Within DFT-r2SCAN, orthorhombic Y$_4$Al$_3$Zn$_3$ (Amm2, orthorhombic) is found to have an electronic DOS in a window of about ±0.4 eV centered on the Fermi energy of 0.634 states/eV per atom and an enthalpy of mixing ΔH$_{mix}$ from the Cmcm end members Y$_2$Al$_3$ and Y$_2$Zn$_3$ of -15.39 meV/atom.

A neutral Ge-on-Pd antisite (Ge$_{Pd}$) in tetragonal SrPdRhGe$_2$ (I$\bar{4}$m2, tetragonal) (25-site supercell) was studied in DFT-r2SCAN, where its electronic DOS in a window of about ±0.4 eV centered on the Fermi energy equals 0.507 states/eV per atom.

Within WC, La3Rh2Ga3 (P-62m) is found to have an electronic DOS in a window of about ±0.4 eV centered on the Fermi energy of 0.778 states/eV per atom.

Within r²SCAN+SOC, a neutral Cu-on-Y antisite (Cu$_{Y}$) in hexagonal Mg$_3$Y$_3$CuSi$_2$ (P$\bar{6}$2m, hexagonal) (27-site supercell) is found to have an electronic DOS in a window of about ±0.4 eV centered on the Fermi energy of 0.315 states/eV per atom.

Within DFT-HSE06, Rh-site Cu (Cu$_{Rh}$) (site 1 of 2) in cubic Ti$_6$Rh$_7$Al$_{16}$ (Fm$\bar{3}$m, cubic) (1 in every 7 substituted) is found to have an electronic DOS in a window of about ±0.4 eV centered on the Fermi energy of 0.305 states/eV per atom.

Within DFT-HSE06, tetragonal YW$_4$O$_{12}$ (I4/mmm, tetragonal) is found to have an electronic DOS in a window of about ±0.4 eV centered on the Fermi energy of 0.180 states/eV per atom.

Within DFT-HSE06, hexagonal Ca$_2$Cu$_3$Al (P6$_3$/mmc, hexagonal) is found to have an electronic DOS in a window of about ±0.4 eV centered on the Fermi energy of 0.375 states/eV per atom.

Si-site Mn (Mn$_{Si}$) in orthorhombic Ir$_2$Si (Pnma, orthorhombic) (1 in every 8 substituted) was studied in DFT-r2SCAN, where its electronic DOS in a window of about ±0.4 eV centered on the Fermi energy equals 0.483 states/eV per atom, its spin polarization ratio near the Fermi energy equals 11.90 %, its total spin magnetic moment of the cell equals 3.643 μB and its largest single-site spin moment (m$_{max}$) equals 3.467 μB.